Computed values

PBEsol+D3(BJ) gives Cu2ZnGeSe4 (copper zinc germanium selenide) (C2) a calculated band-gap energy of 0.00 eV. When Cu2ZnGeSe4 (tetragonal) is measured, the band gap is 1.63 eV.

DFT-LDA gives the Cs2BaSn2S4 (010) surface (C2/m) (4.1 Å thick layer) an ionization potential of 4.14 eV.

HSE06 hybrid DFT predicts that ZnMg3S4 (Fmm2) has a volume per atom of 21.9 A^3/atom.

PET-OMat-S (machine-learned potential) gives Pt7SbS8 (P1) (middle one of the dopant pairs) a pair binding energy (negative = bound) of 0.676 eV.

HSE06 hybrid DFT predicts that a neutral B-site vacancy in Nb2FeB2 (P4/mbm) (supercell of 30 atoms) has a density of states within about 0.4 eV of the Fermi energy of 0.268 states/eV per atom, a spin polarization near the Fermi level of -1.83 %, a total spin moment per cell of 13.55 Bohr magnetons and a largest atomic spin magnetic moment of 2.978 Bohr magnetons.

SOGGA gives Sr2MgSb2 (Cmc2_1) an electron effective mass of 0.26 m₀.

optB88-vdW gives neutral interstitial Cu in TaW3S7Se (Pm) (supercell of 24 atoms) a density of states within about 0.4 eV of the Fermi energy of 0.138 states/eV per atom.

HSE06+D3 gives Zr2TiPtS8 (P2/m) a lattice constant a of 6.141 angstrom, a lattice constant b of 3.562 angstrom, a lattice constant c of 11.60 angstrom, a theoretical density of 4.464 g/cm³, an average nearest-neighbour interatomic distance of 2.469 angstrom and a lattice angle β of the conventional cell of 90.22 °.

DFT (PBEsol) predicts that Hg at a substitutional site in hcp aluminum (P6_3/mmc) (1 out of 48) has a density of states within about 0.4 eV of the Fermi energy of 0.436 states/eV per atom.

r2SCAN+rVV10 predicts that Sb replacing Sn in Fe3SnC (Pm-3m) (1 out of 8) has a density of states within about 0.4 eV of the Fermi energy of 0.762 states/eV per atom.

rSCAN gives a neutral S interstitial in Cd6HgS4Se3 (R3m) (42-atom cell, from the pure elements) (remark: doubtful: it includes the strain energy of another functional's geometry) a defect formation enthalpy ΔH_f of 1.32 eV.

PET-OMat-S (machine-learned potential) gives the TaMoSi (10-10) surface (P-62m) (17.9 Å thick layer) a surface energy of 2.59 J m⁻².